Computed values

With HSE, we obtain for Sn₄Zn₂Li₃ (P6₃/mmc, hexagonal) (cell and coordinates from the r²SCAN meta-GGA) a mean Fermi velocity v_F of 7.34 ×10⁵ m/s.
With r²SCAN, we obtain for SrGa2H2 (P-3m1) (r2SCAN structure) (remark: its Fermi surface is small, so slight doping could change this greatly) a mean Fermi velocity v_F of 5.47 ×10⁵ m/s.
Calculations on Pd₄Zr₃ (R3̄, rhombohedral) (cell and coordinates from the r²SCAN meta-GGA) with LAK yield a mean Fermi velocity v_F of 3.19 ×10⁵ m/s.
With HSE, we obtain for Ca2Pd2Ga (C2/c) (r2SCAN structure, axes b < c < a) a mean Fermi velocity v_F of 7.06 ×10⁵ m/s.
Calculations on In₂Au₄K (I4/mcm, tetragonal) (cell and coordinates from the r²SCAN meta-GGA) with r2SCAN + SOC yield a mean Fermi velocity v_F of 9.24 ×10⁵ m/s.
Calculations on ZnIr₂B₂ (I4/mmm, tetragonal) (cell and coordinates from the r²SCAN meta-GGA) with r²SCAN yield a mean Fermi velocity v_F of 6.31 ×10⁵ m/s.
With LAK, we obtain for Nb5Ge3 (I4/mcm) (r2SCAN structure) a mean Fermi velocity v_F of 3.57 ×10⁵ m/s.
With r2SCAN + SOC, we obtain for Zn₅Sr (P6/mmm, hexagonal) (cell and coordinates from the r²SCAN meta-GGA) a mean Fermi velocity v_F of 9.17 ×10⁵ m/s.